Ca1 I4 (space group P-1) by r²SCAN+rVV10 → Bader volume averaged over Ca sites 15.0 Å3, Bader volume averaged over I sites 45.7 Å3